Crystal & Symmetry & System & Theory & Resistivity at 300 K [μΩ cm] \\
\hline
Zn2LaSi2 & P4/mmm & - & r²SCAN & 16.9 \\
trigonal barium disilicide & - & -2.4% [11$\bar{2}$0] uniaxial strain & r²SCAN & 31.9 \\
VPd$_{3}$Cu$_{2}$ & No. 123 & - & GGA-PBEsol & 17.8 \\
CaLa$_{2}$Mg & No. 123 & - & GGA-PBEsol & 66.1 \\